Computed values

Q: What does RS-DDH+SOC give for Ba3Ti2O7 [Fmm2] (-1.5% uniaxial strain along [010])?
A: The theoretical energy band gap is 4.36 eV.

Task: estimate the HSE06 result for Ba3ZrSn2O9 [P-3m1].
Answer: theoretical energy band gap 4.49 eV

Q: What does PBEsol give for Na2PtSe2 [Cmc21] (+2.4% uniaxial strain along [010])?
A: The theoretical energy band gap is 0.86 eV.

Task: estimate the r2SCAN result for Cs2MgC2O6 [R-3m] (remark: doubtful: it relaxed to a cell whose proportions differ from the given one's by over 8%).
Answer: theoretical energy band gap 4.45 eV

Q: What does HSE06 give for B5N3AsP [Amm2]?
A: The theoretical energy band gap is 0.00 eV.

Task: estimate the r2SCAN result for NiAlGe [F-43m] (at 12 GPa).
Answer: theoretical energy band gap 0.00 eV

Task: estimate the SCAN result for RbMgP [P4/nmm].
Answer: theoretical energy band gap 2.06 eV

Q: What does r2SCANh give for zinc-blende SiGe (at 6 GPa)?
A: The theoretical energy band gap is 1.11 eV.
In experiments on Si0.5Ge0.5 (alloy, amorphous), the optical gap is 1.45 eV (film, hydrogenated a-Si,Ge:H, about 50 at.% Ge, glow discharge, Tauc plot).